Calculated properties

Sr2RuGaN in P4/mmm by r²SCAN => reflectance dip wavelength 720 nm, R_min at the reflectivity dip 65 %
Li2NiPdH6 in Fm-3m by r²SCAN => reflectance dip wavelength 670 nm, R_min at the reflectivity dip 47 %
Y3Ni2IrIn3 in P-62m by r²SCAN => reflectance dip wavelength 580 nm, R_min at the reflectivity dip 48 %
Mg4PtAu in P4/mmm by r²SCAN => reflectance dip wavelength 550 nm, R_min at the reflectivity dip 73 %
Ba5AuZn4 in P4/mmm by r²SCAN => reflectance dip wavelength 630 nm, R_min at the reflectivity dip 48 %
ScTiRh2 in P4/mmm by r²SCAN => reflectance dip wavelength 490 nm, R_min at the reflectivity dip 41 %
Zr2ZnN in P63/mmc by r²SCAN => reflectance dip wavelength 560 nm, R_min at the reflectivity dip 47 %
La2ScPt4Ge3 in P-4m2 by r²SCAN => reflectance dip wavelength 400 nm, R_min at the reflectivity dip 37 %
AcIrAsO in P4/nmm by r²SCAN => reflectance dip wavelength 670 nm, R_min at the reflectivity dip 27 %
CaLaAgSn in F-43m by r²SCAN => reflectance dip wavelength 670 nm, R_min at the reflectivity dip 44 %
MgZr5Ru6 in Immm by r²SCAN => reflectance dip wavelength 510 nm, R_min at the reflectivity dip 47 %
TaMnRuGa in F-43m by r²SCAN => reflectance dip wavelength 440 nm, R_min at the reflectivity dip 43 %
Y2P in Pnma by r²SCAN => reflectance dip wavelength 520 nm, R_min at the reflectivity dip 33 %
TiTaWRh in F-43m by r²SCAN => reflectance dip wavelength 700 nm, R_min at the reflectivity dip 56 %
Mg2NiSi in P63/mmc by r²SCAN => reflectance dip wavelength 480 nm, R_min at the reflectivity dip 47 %
CrRh2O6 in P42/mnm by r²SCAN => reflectance dip wavelength 670 nm, R_min at the reflectivity dip 19 %
Ti4Ta2Mo in P-1 by r²SCAN => reflectance dip wavelength 430 nm, R_min at the reflectivity dip 48 %
GaHf5S8 in C2/m by r²SCAN => reflectance dip wavelength 490 nm, R_min at the reflectivity dip 20 %
HfCuB in Cmcm by r²SCAN => reflectance dip wavelength 520 nm, R_min at the reflectivity dip 44 %
Sr2AuGaP in P21/m by r2SCAN+rVV10 => reflectance dip wavelength 610 nm, R_min at the reflectivity dip 30 %
Ni2TiIn in Fm-3m by r²SCAN => reflectance dip wavelength 520 nm, R_min at the reflectivity dip 44 %
TiMnCu4In2 in P4/mmm by r²SCAN => reflectance dip wavelength 410 nm, R_min at the reflectivity dip 43 %
BaLa2Ga6 in P6/mmm by r²SCAN => reflectance dip wavelength 620 nm, R_min at the reflectivity dip 38 %
CrHfN2 in R-3m by r²SCAN => reflectance dip wavelength 660 nm, R_min at the reflectivity dip 21 %
Ti3Fe2Co in P4/mmm by r²SCAN => reflectance dip wavelength 520 nm, R_min at the reflectivity dip 51 %
CaIr in P63/mmc by r²SCAN => reflectance dip wavelength 660 nm, R_min at the reflectivity dip 36 %
Mg5RhAg in P4/mmm by r²SCAN => reflectance dip wavelength 510 nm, R_min at the reflectivity dip 58 %
MgTa4Ru5 in P4/mmm by r²SCAN => reflectance dip wavelength 660 nm, R_min at the reflectivity dip 48 %
LaPt4Sn12 in Im-3 by r²SCAN => reflectance dip wavelength 670 nm, R_min at the reflectivity dip 54 %
HfZr2Ga9 in P4/mmm by r²SCAN => reflectance dip wavelength 540 nm, R_min at the reflectivity dip 54 %
HfTi8 in I4/mmm by r²SCAN => reflectance dip wavelength 510 nm, R_min at the reflectivity dip 48 %
HfRh5Ge in P4/mmm by r²SCAN => reflectance dip wavelength 570 nm, R_min at the reflectivity dip 49 %